r2SCAN meta-GGA run on Cs4CdSc2Cl12 [R-3m] finished: ρ = 3.389 g cm⁻³, mean nearest-neighbour (NN) spacing = 2.741 angstrom, a = 7.350 angstrom, c lattice constant = 36.42 angstrom, average of the 6 shortest interatomic distances from the Sc site = 2.514 angstrom
DFT (PBEsol) run on Ru2CoPt4Al [P4/mmm] (remark: not the ground state) finished: cell volume per atom = 13.9 Å3/atom
PET-OMat-S (machine-learned potential) run on Mg3Y3RhCuZn [P-62m] finished: vt (polycrystal) = 2.271 km/s, θD from the mean sound velocity = 270.9 K
TPSS run on Mg2SnSe4 [Fd-3m], +1.6% biaxial strain in the (001) plane, other dimensions held finished: calculated electronic band gap = 0.00 eV
PET-OMat-S (machine-learned potential) run on LaGa6Al [P4/mmm] finished: E_f = -0.30 eV per atom
HSE06 hybrid DFT run on NbRu2Pt [P4/mmm] (remark: doubtful: it includes the strain energy of another functional's geometry) finished: E_f = -0.55 eV per atom
PBEsol+DMFT run on ordered Hf0.5Zr0.5IrCoIn [P-4m2], -0.8% biaxial strain in the (001) plane finished: maximum PM-phase persistent d-shell moment = 0.788 Bohr magnetons, maximum instantaneous local moment of a d shell = 1.548 Bohr magnetons, quasiparticle mass enhancement 1/Z = 2.415
r²SCAN+D3(BJ) run on Cu2MoCl6 [R-3], +1.5% biaxial strain in the (0001) plane finished: average DOS within approximately ±0.2 eV of the Fermi level = 0.515 states/eV per atom, spin polarization around the Fermi energy = 99.95 %, maximum local spin moment = 2.044 Bohr magnetons, ΔE vs. the undeformed cell = 1.570 meV atom⁻¹, average of the two in-plane principal stresses (tension taken as positive) = 0.932 GPa
PET-MAD-S 1.6 (machine-learned potential) run on ZrMoSn2S8 [C2/m], -2.4% uniaxial strain along [100] finished: cell volume per atom = 23.0 Å3/atom
SevenNet-0 (machine-learned potential) run on Pb2ZnSTe2 [I4/mmm] (remark: without LO-TO splitting) finished: ω_max(Γ) = 262 cm^-1
HSE06 hybrid DFT run on Cu5Zn4In [P4/mmm] finished: compression modulus = 104 GPa
HSE06 hybrid DFT run on PdSiTe [Pca21], +2% biaxial strain in the (100) plane finished: calculated electronic band gap = 0.00 eV
HSE06 hybrid DFT run on Ge3SeTe2 [Pmmn], -2.4% uniaxial strain along [100] finished: calculated electronic band gap = 0.31 eV
r2SCAN meta-GGA run on Zr6RuRh [I4/mmm], -2.4% biaxial strain in the (001) plane finished: average DOS within approximately ±0.2 eV of the Fermi level = 0.920 states/eV per atom, ΔE vs. the undeformed cell = 14.45 meV atom⁻¹, average of the two in-plane principal stresses (tension taken as positive) = -4.604 GPa
HSE06 hybrid DFT run on ordered BaCaZnAs0.5P0.5Bi [Cm], at 6 GPa finished: a = 17.64 angstrom, length of lattice vector b = 4.353 angstrom, c lattice constant = 6.879 angstrom, ρ = 6.346 g cm⁻³, mean nearest-neighbour (NN) spacing = 2.796 angstrom, min. Bi–1NN distance = 2.703 angstrom
r2SCAN meta-GGA run on ordered Pt2CuIn0.5Ga0.5 [P4/mmm] finished: average DOS within approximately ±0.4 eV of the Fermi level = 0.278 states/eV per atom